MACE-MPA-0 (machine-learned potential) run on Ag₂InGaO₄ in P6̄m2, No. 187 finished: elastic stiffness constant C44 = 17.89 GPa
LDA run on GePb₃ in P4̄m2, No. 115 finished: DOS within ~0.2 eV of EF = 0.325 states/eV per atom
PBEsol run on TlGaPAs in Pmm2, +1.5% biaxial strain in the (001) plane finished: unit-cell edge length a = 4.142 Å, unit-cell parameter b = 4.184 Å, unit-cell parameter c = 5.792 Å, ρ = 6.285 g/cm³, nearest-neighbor distance averaged over all atoms = 2.480 Å, minimum distance from Tl to its nearest neighbors = 2.597 Å
PBEsol run on FeCo₂Pd in P4/mmm, No. 123, lattice fixed to that of FeCo₂Ni finished: magnetic moment per atom = 1.49 μB per atom
PBE+D3 run on As, sheet, +2% biaxial strain in its plane finished: mean normal membrane stress (tension positive) = 1.196 N/m
r2SCAN run on BaS in P63/mmc, started as NiAs type finished: energy relative to the rock-salt phase = 104.0 meV atom⁻¹
PBE+D3(BJ) run on TlInTe₅ in I4̄, No. 82, ordered I4̄ structure with 33% unlike-atom pairs finished: relative energy vs. the I4̄ ordering with 100% heteroatomic pairs = -0.927 meV atom⁻¹
PBE run on Mg₂CdCu₃O₆ in P3m1, No. 156 finished: E_f = -1.22 eV per atom
PBEsol run on TaVO₅ in I4mm, No. 107 finished: ρ = 4.365 g/cm³, nearest-neighbor distance averaged over all atoms = 1.797 Å, unit-cell edge length a = 5.091 Å, unit-cell parameter c = 9.155 Å, average distance from the V site to its 5 nearest neighbors = 1.790 Å
PBEsol run on Hf3Nb5N8 in Pmm2 finished: cell volume per atom = 10.8 A^3/atom
PBE run on YSmCuO₄ in I4mm, No. 107 finished: ρ = 6.747 g/cm³, nearest-neighbor distance averaged over all atoms = 2.133 Å, unit-cell edge length a = 3.900 Å, unit-cell parameter c = 11.87 Å, average distance from the Y site to its 4 nearest neighbors = 2.252 Å
LDA run on NaZnCO₃F in P6̄m2, No. 187 finished: conduction-band effective mass = 0.43 m_e
GFN1-xTB (tight binding) run on Mo4SSe7 in Pm, -3% biaxial strain in the (001) plane (remark: doubtful: it relaxed to a cell whose proportions differ from the given one's by over 8%) finished: harmonic mean of the directional hole effective masses = 1.641 m_e, total energy per atom referenced to zero strain = 18.38 meV atom⁻¹, mean biaxial stress (tension positive) = -5.170 GPa
HSE06 run on AuSe₂NbO₇ in Cmcm, No. 63, lattice fixed to that of AgSe₂NbO₇ finished: computed minimum vertical band gap = 1.882 eV
PET-OMat-S (machine-learned potential) run on TiWNS in P-6m2 finished: K0 = 161 GPa
r2SCAN run on Ca₂SrTi₃O₉ in Amm2, No. 38 finished: cell volume per atom = 11.7 A^3/atom